Simulation summary

La₂AgAu [R3m] / PET-MAD-S 1.6 (machine-learned potential) / lowest zone-center optical phonon frequency (negative if imaginary) 72.14 1/cm
dibarium stannate [Pbam], in the Ba₂PtO₄ lattice / SevenNet-l3i5 (machine-learned potential) / lowest zone-center optical phonon frequency (negative if imaginary) 63.82 1/cm
TiOsCoGa [F-43m], on the lattice of TiFeCoGa / r²SCAN / lowest zone-center optical phonon frequency (negative if imaginary) 257.4 1/cm
lithium iodide [P3̄m1], +1% [11̄00] uniaxial strain, lateral dimensions fixed / r²SCAN+D3(BJ) / lowest zone-center optical phonon frequency (negative if imaginary) 47.13 1/cm
NaTaN₂ [R3̄m] / PBEsol (remark: doubtful) / lowest zone-center optical phonon frequency (negative if imaginary) 59.51 1/cm / αV/3 (300 K) 16.67 ×10⁻⁶ K⁻¹
mercuric peroxide [Pa3̄], under 10 GPa / BEEF-vdW / lowest zone-center optical phonon frequency (negative if imaginary) 31.84 1/cm
Ni2CuMg3 [P-3m1] / PET-OMat-S (machine-learned potential) / lowest zone-center optical phonon frequency (negative if imaginary) 107.3 1/cm
stannic sulfide [R3̄m], in the ZrS₂ lattice / rVV10 / lowest zone-center optical phonon frequency (negative if imaginary) 180.6 1/cm
CdSbP [C2] / LDA / lowest zone-center optical phonon frequency (negative if imaginary) 46.16 1/cm
Na₂BaSrP₂ [P4̄m2] / PBEsol / lowest zone-center optical phonon frequency (negative if imaginary) 69.43 1/cm / average high-frequency dielectric constant 6.429 / n∞ (orientational average) 2.536
Sr₂CdBi₂ [Cmc2₁] / PBEsol / lowest zone-center optical phonon frequency (negative if imaginary) 38.63 1/cm
CoPt4Ni [P4/mmm], +2.25% uniaxial strain along [100] / r²SCAN / lowest zone-center optical phonon frequency (negative if imaginary) 59.32 1/cm